Compound  System  Method  Remark  Result
a-SiO2 in the dried state (surface concentration of free OH: 1.4/nm²) with Si sites that are strained and exposed  reaction [C2H6N]* + Ru(EtCp)2 → EtCp* + [C2H6N]Ru(EtCp) (Ru(EtCp)2 = bis(ethylcyclopentadienyl)ruthenium) at a full inhibitor layer of (dimethylamino)trimethylsilane (bound by SiMe3(NMe2) → SiC3H9* + C2H6N*; 0.7 per nm²), in-plane cell area 1.45 nm²  ωB97M-V//r2SCAN+rVV10  not checked against measurements; one patch of a glass that a learned potential made; the slab has a lower form  energy of the adsorbed products relative to the separated reactants 2.22 eV; ΔE_r for non-interacting reactants going to non-interacting products 3.30 eV
OH-covered Cu2O(100) (5.6 bridging OH per nm²), a model for native Cu oxide  HfCl4 adsorbed on a full inhibitor layer of bis(dimethylamino)dimethylsilane (bound by SiMe2(NMe2)2 + H* → SiC4H12N* + C2H7N; 1.4 per nm²), less one molecule per cell,, in-plane cell area 1.43 nm²  rev-vdW-DF2//r2SCAN+rVV10  not checked against measurements  molecular ΔE_ads (negative for binding) -1.43 eV
bare cubic-phase TaN(100) with a distortion  reaction Ta(NMe2)5 → Ta(NMe2)4* + NMe2* (Ta(NMe2)5 = pentakis(dimethylamido)tantalum), in-plane cell area 1.54 nm²  RPBE//r2SCAN+rVV10  not checked against measurements; a structure isn't fully relaxed; its electronic state is in doubt; the ideal slab's distortion is peculiar to this cell  energy of the adsorbed products relative to the separated reactants -0.99 eV
a-HfO2 with a surface OH coverage of 6.7 per nm²  reaction O-H* + Hf(NEtMe)4 → O-Hf(NEtMe)3* + HNEtMe (Hf(NEtMe)4 = tetrakis(ethylmethylamido)hafnium), surface cell area 1.19 nm², p = 10 Pa  transition-state theory on rev-vdW-DF2//r2SCAN+rVV10  this method missed its lab check on sticking probabilities; an upper limit; one patch of a glass that a learned potential made  log10 of the fraction of impinging molecules that react at 250 °C 0.0